{"formula": "MoO2Cl2(ads) → MoO2Cl(ads) + Cl(ads) on Mo(110) at a CH3 precoverage of 3.6 nm⁻²", "case": "A = 1.12 nm²", "xc": "rev-vdW-DF2", "length of the breaking Mo-Cl bond in the transition state [Å]": 3.53, "magnitude of the TS imaginary frequency with the slab atoms held fixed [cm^-1]": 60, "net Bader charge on the adsorbate in the activated complex [e]": -2.45, "E_ZPE(TS) − E_ZPE(IS) [eV]": -0.01}